hexagonal CePtSb (No. 186) / DFT (PBE) / maximum atomic magnetic moment μ_max 0.89 μB / Js 0.16 T / spin polarization ratio at the Fermi energy (absolute value) 95 % / E(lowest non-FM order) − E(FM) 4 meV per magnetic atom
monoclinic DyTiO3Cl (No. 12) / DFT (r2SCAN) / mass density 5.47 g/cm³ / energy above the convex hull of competing phases -23 meV per atom
orthorhombic CsBeF3 (No. 36) / an optimally tuned hybrid with spin-orbit coupling / calculated bandgap energy 12.29 eV
monoclinic VReBr2Cl4 (No. 5) / r2SCAN+U+rVV10 / ΔHf -1.00 eV atom⁻¹
rhombohedral Sr2BN2Cl (No. 166) / DFT (PBE) / ΔHf -1.49 eV atom⁻¹
Ca2FeO4 (P31m), double counting: following, kelvin: 600 / PBEsol+DMFT at 600 K, paramagnetic / paramagnetic DFT+DMFT gap 1.3 eV / max. long-lived local moment mz (DMFT, PM phase) 3.9 μB / largest single-axis instantaneous local moment from dynamical mean-field theory 3.98 μB
triclinic Cu3MoO6 (No. 2) / DFT (r2SCAN) / maximum atomic magnetic moment μ_max 0.60 μB / Js 0.00 T
trigonal thallium bismuth ditelluride (TlBiTe2) (No. 164) / r2SCAN+rVV10 / mass density 7.95 g/cm³ / energy above the convex hull of competing phases 7 meV per atom / E_coh 2.82 eV atom⁻¹ [expt.: TlBiTe2 (R-3m): density 8.06 g/cm³]
orthorhombic Ca4Mn3O8 (No. 22) / r2SCAN+U (remark: the magnetic order is undecided) / net magnetization 0.20 μB per atom
hexagonal CsCuSe (No. 194), gap: HSE06, wavelength: 589, thickness: 500 / r2SCAN with independent particles and HSE06's gap, where absorption reaches 1 per μm / absorption onset (α = 1 μm⁻¹) 1.49 eV
RbLiMnO2 (Amm2) / spin-polarised G₀W₀@HSE06 / energy of the lowest unoccupied d state relative to the CBM (G0W0 on HSE06) 2.01 eV
trigonal RbCrMo2O8 (No. 147) / DFT (r2SCAN) (remark: the magnetic order is undecided) / net magnetization 0.00 μB per atom
orthorhombic KNa2TlBr4 (No. 74) / r2SCAN+rVV10 / relative Tl(s) contribution to the VB-edge states 27 %
TlMnO3 (P-1) / r2SCAN+U / mass density 8.83 g/cm³ / energy above the convex hull of competing phases 41 meV per atom / electronic density of states at the Fermi level N(EF) 0.03 per eV per atom
rhombohedral Ca3Bi2Br6 (No. 166) / vdW-DF-cx / mass density 4.54 g/cm³
IrTlGe4 (I4/mcm) / DFT (r2SCAN) / K0 46 GPa
monoclinic LuRuO4 (No. 8) / DFT (r2SCAN) / maximum atomic magnetic moment μ_max 1.28 μB / Js 0.00 T / E(lowest non-FM order) − E(FM) -222 meV per magnetic atom
BaSO4 (I41/amd) / hybrid DFT (HSE06) / net magnetization 0.00 μB per atom
RbPaS3 (Pm-3m) / an optimally tuned hybrid with spin-orbit coupling / calculated bandgap energy 2.14 eV
orthorhombic CuCo3GaSe5 (No. 21) / DFT (r2SCAN) / mass density 5.48 g/cm³ / E_coh 3.77 eV atom⁻¹
NaSnN (P63mc), start: HSE06 / derived from G₀W₀@HSE06 / G0W0 correction to the HSE06 band gap 0.40 eV
cubic Laves phase LuCo2 / DFT (r2SCAN) / maximum atomic magnetic moment μ_max 1.50 μB / Js 0.58 T / spin polarization ratio at the Fermi energy (absolute value) 69 % / E(lowest non-FM order) − E(FM) 63 meV per magnetic atom
Co2ZnGe (Fm-3m) / DFT (r2SCAN) / net magnetization 0.00 μB per atom
monoclinic CuHg2AsSe4 (No. 8) / r2SCAN+rVV10 / ΔHf -0.14 eV atom⁻¹